Simulation summary

Calculations on Li2LaSbO4 (Imma) with PBEsol (remark: doubtful: the cell and its end members may not have kept one structure) yield an energy of mixing from LiLaO2 and LiSbO2 in the P4/nmm structure of 7.615 meV/atom.